[DFT (r2SCAN)] tetragonal Sr₄Ca₂V₅MoO₁₈ in P4/mmm: bulk modulus B_0 = 192 GPa
[DFT (r2SCAN)] trigonal TiTa₁₀Nb₃C₇ (titanium tantalum niobium carbide) in P3: bulk modulus B_0 = 257 GPa
[DFT (r2SCAN)] tetragonal LaAg₄Zn₄In₄ intermetallic in I4/mcm: bulk modulus B_0 = 80 GPa
[DFT (r2SCAN)] rhombohedral CsTe₂O₆ in R-3m: bulk modulus B_0 = 118 GPa
[r²SCAN+U] monoclinic CaFeF₅ (calcium iron fluoride) in P2₁/c: bulk modulus B_0 = 56 GPa
[DFT (r2SCAN)] orthorhombic CsPt₁₀As₃ (cesium platinum arsenide) in Amm2: bulk modulus B_0 = 96 GPa
[DFT (r2SCAN)] monoclinic Fe₇GaTe₈ (iron gallium telluride) in C2: bulk modulus B_0 = 15 GPa
[DFT (r2SCAN)] monoclinic AgMn₄O₈ (silver manganese oxide) in P2/m: bulk modulus B_0 = 138 GPa
[DFT (r2SCAN)] monoclinic CdIn₂GeN₄ in Pc: bulk modulus B_0 = 149 GPa
[DFT (r2SCAN)] rhombohedral ordered In₀.₅Al₀.₅O in R-3m: bulk modulus B_0 = 168 GPa
[DFT-PBEsol] hexagonal Co₃Be₃SiB₂ in P-62m: bulk modulus B_0 = 222 GPa
[r²SCAN+rVV10] cubic TmRhTe (thulium rhodium telluride) in F-43m: bulk modulus B_0 = 117 GPa